First-principles data

Compound; Space group; Case; Functional; Remark; Result
indium(II) telluride (InTe); -; 2D sheet; r2SCAN; -; "unit-cell edge length a 4.346 Å; vertical distance between the top and bottom atoms 5.520 Å"
Hf4CuGa; P4/mcc; neutral Hf vacancy, 24-atom cell, from the pure elements; HSE06; doubtful: it includes the strain energy of another functional's geometry; defect formation energy 2.55 eV
Ge₃N₄O₃Y₂(100) surface; #113; 7.8 Å film; r2SCAN; -; EA 3.63 eV
TiVO₄ (titanium vanadium oxide); #30; -; PBEsol+DMFT; -; "largest local d moment surviving at long times in the paramagnet 0.931 μB; largest instantaneous d-shell magnetic moment 1.537 μB"
Cd₇Se₃Te₄; #160; Cl_{Te} (site 2 of 4), 1 in 12; r2SCAN; -; "unit-cell edge length a 4.516 Å; lattice parameter c 77.15 Å; mean dopant-site bond length (CN = 4) 2.823 Å; change in cell volume per atom 0.079 %"
Cs₂ThCl₆ (cesium thorium chloride); #225; (111) surface, 6.2 Å film; HSE06; -; EA 1.29 eV
Sc₂ZnO₄ (scandium zinc oxide); #227; In_{Zn}, 1 in 4; PBEsol; doubtful; "total spin moment per cell 0.120 μB; largest single-site spin moment (m_max) 0.018 μB"
Ni₅PdSe₅Te₃; #8; -; PBEsol; -; "density of states within about 0.4 eV of the Fermi energy 0.597 states/eV per atom; alloy formation enthalpy from the F4̄3m parent compounds PdNi₅Se₈ and PdNi₅Te₈ 10.11 meV/atom"